First-principles data

Calculations on Y2FeAu (#123) with r2SCAN yield a resistivity–mean free path product along the worst axis of 32.7 ×10⁻¹⁶ Ω m².
With r2SCAN, we obtain for MoNi9In2 (P4/mmm) a resistivity–mean free path product along the worst axis of 63.6 ×10⁻¹⁶ Ω m².
With r2SCAN, we obtain for La7CoAu2 (#15) a resistivity–mean free path product along the worst axis of 41.4 ×10⁻¹⁶ Ω m².
With r2SCAN, we obtain for Zr2Ta3Ir (#194) a resistivity–mean free path product along the worst axis of 19.4 ×10⁻¹⁶ Ω m².
Calculations on Hf4VZn3 (#123) with r2SCAN yield a resistivity–mean free path product along the worst axis of 74.2 ×10⁻¹⁶ Ω m².
Calculations on Cu18Ga (#148) with r2SCAN yield a resistivity–mean free path product along the worst axis of 9.37 ×10⁻¹⁶ Ω m².
Calculations on SrCo2B2 (#139) with r2SCAN yield a resistivity–mean free path product along the worst axis of 49.8 ×10⁻¹⁶ Ω m².
With r2SCAN, we obtain for CaInGa (#186) a resistivity–mean free path product along the worst axis of 161 ×10⁻¹⁶ Ω m².
Calculations on Co3Ge4 (Pnma) with r2SCAN yield a resistivity–mean free path product along the worst axis of 119 ×10⁻¹⁶ Ω m².
With r2SCAN, we obtain for Rh3B2 (R-3c) a resistivity–mean free path product along the worst axis of 12.9 ×10⁻¹⁶ Ω m².
Calculations on Zr4Zn3Al (#123) with r2SCAN yield a resistivity–mean free path product along the worst axis of 25.5 ×10⁻¹⁶ Ω m².
Calculations on Zn2Ga3Al4 (#12) with r2SCAN yield a resistivity–mean free path product along the worst axis of 7.10 ×10⁻¹⁶ Ω m².
With r2SCAN, we obtain for PtCuGa2 (P-1) a resistivity–mean free path product along the worst axis of 14.9 ×10⁻¹⁶ Ω m².
Calculations on Zr4Cu (#87) with r2SCAN yield a resistivity–mean free path product along the worst axis of 14.9 ×10⁻¹⁶ Ω m².
Calculations on Pd5RhSe12 (#12) with r2SCAN+rVV10 yield a resistivity–mean free path product along the worst axis of 91.1 ×10⁻¹⁶ Ω m².
With r2SCAN, we obtain for Sc3GaTe2 (C2/m) a resistivity–mean free path product along the worst axis of 64.4 ×10⁻¹⁶ Ω m².
Calculations on Mo2GeB (#194) with r2SCAN yield a resistivity–mean free path product along the worst axis of 12.4 ×10⁻¹⁶ Ω m².
Calculations on V2MnFe (#123) with r2SCAN yield a resistivity–mean free path product along the worst axis of 12.3 ×10⁻¹⁶ Ω m² and a spin polarisation of the current of 87 %.
With r2SCAN, we obtain for CaAu2Al (#62) a resistivity–mean free path product along the worst axis of 33.7 ×10⁻¹⁶ Ω m².
Calculations on Y2AgZn3 (#69) with r2SCAN yield a resistivity–mean free path product along the worst axis of 19.2 ×10⁻¹⁶ Ω m².
With r2SCAN, we obtain for Zr9Ta4Pt (#194) a resistivity–mean free path product along the worst axis of 33.2 ×10⁻¹⁶ Ω m².
With r2SCAN, we obtain for CrNi6Ag (#123) a resistivity–mean free path product along the worst axis of 20.4 ×10⁻¹⁶ Ω m² and a spin polarisation of the current of -20 %.
With r2SCAN, we obtain for Au8Sn3 (#12) a resistivity–mean free path product along the worst axis of 22.5 ×10⁻¹⁶ Ω m².
Calculations on UIrGa (#189) with r2SCAN yield a resistivity–mean free path product along the worst axis of 90.8 ×10⁻¹⁶ Ω m².